formula; case; method; remark; result
dimerized Si(100)-(2×1) with one terminal Si-Cl bond per dimer atom; "etch step (*O)(*Si)(*SiCl)SiCl + HCl(g) → (*Si)(*SiCl)SiCl2···*OH (HCl adding across the Si-O back bond; O inserted in one of its back bonds), 1.18 nm² surface cell"; transition-state theory on rev-vdW-DF2//r2SCAN+rVV10; r2SCAN+rVV10 missed its lab check on barriers; "log10 of the reaction rate per free site in s⁻¹ from the gas phase at 1 Torr and 25 °C -15.5; log10 of the reaction rate per free site in s⁻¹ from the gas phase at 1 Torr and 250 °C -7.8; log10 of the reaction rate per free site in s⁻¹ from the gas phase at 1 Torr and 600 °C -3.6; log10 of the rate constant in s⁻¹ for passage from the adsorbed state through the TS at 25 °C -9.1"
α-cristobalite SiO2(101) with 4.9 single Si-OH groups per nm²; "reaction O-Hf(C5H5)(NMe2)2* + H2 → O-HfH(C5H5)(NMe2)* + HNMe2 (co-reactant's ligand exchange; following O-H* + HfCp(NMe2)3 → O-Hf(C5H5)(NMe2)2* + HNMe2; the grafted Hf is bonded to one O of the surface), 1.63 nm² surface cell"; transition-state theory on rev-vdW-DF2//r2SCAN+rVV10; "r2SCAN+rVV10 missed its lab check on barriers; a lower path may exist"; "log10 of the reaction rate per free site in s⁻¹ from the gas at 1 Torr and 100 °C -10.9; log10 of the reaction rate per free site in s⁻¹ from the gas at 1 Torr and 200 °C -7.8; log10 of the reaction rate per free site in s⁻¹ from the gas at 1 Torr and 300 °C -5.7; log10 of the reaction rate per free site in s⁻¹ from the gas at 1 Torr and 400 °C -4.3"